DFT results

Nb2Cr2CN [P4mm] (-0.75% isotropic strain within the (001) plane) was studied in r2SCAN meta-GGA, where its theoretical electronic band gap equals 0.00 eV.
GaAl3As4 [P2/m] was studied in DFT (PBE), where its cell length a equals 6.080 Å, its unit-cell edge length b equals 3.801 Å, its c lattice constant equals 6.573 Å, its theoretical density equals 4.923 g cm⁻³, its mean nearest-neighbour distance equals 2.646 Å and its conventional-cell β equals 90.32 deg.
Pb2CGe [Cm] (-3% isotropic strain within the (100) plane) was studied in DFT (PBEsol), where its longest center-to-vertex distance in the C coordination polyhedron equals 2.333 Å and its out-of-plane strain ε⊥ for the (100) orientation equals 2.531 %.
Within PET-OMAD-S (machine-learned potential), ZnTeO4 [F-43m] (remark: without LO-TO splitting) is found to have a top zone-centre optical mode of 856 cm-1.
A sheet of InSbSTe2 was studied in DFT-LDA (remark: doubtful), where its valence band maximum below the vacuum level equals 5.59 eV.
An atomically thin sheet of MoSSe (ε_biax = +1.5% in plane) was studied in DFT-LDA, where its strain energy per atom equals 6.604 meV atom⁻¹ and its average in-plane stress σ2D (+ tensile, − compressive) equals 2.315 N/m.
Within DFT-LDA, Sc2InGaO6 [P-3m1] is found to have an electron band mass of 0.30 mₑ.
Within DFT (PBEsol), Mn2AgTe4 [Fd-3m] is found to have a theoretical electronic band gap of 0.00 eV.
Within PW91, PtSbF [P3m1] (at 2 GPa) is found to have a theoretical electronic band gap of 0.00 eV.
ordered Ge0.5Si0.5O2 [C2] (+3% isotropic strain within the (010) plane) was studied in rigid-ion Morse (force field), where its mean biaxial stress (tension positive) equals 2.437 GPa.
RuCo2Si6 [P-3m1] (+1% isotropic strain within the (11-20) plane) was studied in DFT (PBEsol) (remark: doubtful), where its strain energy per atom equals 2.142 meV atom⁻¹.
Au10InBi [C2] was studied in DFT (PBEsol), where its cell length a equals 10.11 Å, its unit-cell edge length b equals 5.031 Å, its c lattice constant equals 9.106 Å, its theoretical density equals 17.27 g cm⁻³, its mean nearest-neighbour distance equals 2.876 Å and its conventional-cell β equals 107.8 deg.
Within MACE-MPA-0 (machine-learned potential), BaCaSn2O6 [P4/mmm] (-0.8% biaxial strain in the (001) plane) is found to have a strain energy per atom of 1.749 meV atom⁻¹ and a mean biaxial stress (tension positive) of -2.548 GPa.
MnSnBi [Fmmm] (-2.25% (010) biaxial strain, out-of-plane dimension fixed) was studied in DFT (PBE), where its mean nearest-neighbour distance equals 2.862 Å, its shortest Mn–neighbor distance in the first coordination shell equals 2.746 Å and its longest center-to-vertex distance in the Mn coordination polyhedron equals 2.928 Å.
Within DFT-LDA, Ge2Sc2S5 [P-3m1] is found to have an enthalpy of formation of -1.30 eV per atom.
Within DFT-LDA, Cs2Sn2Cl5Br [Cmmm] is found to have a mh* (harmonic average over directions) of 0.057 mₑ.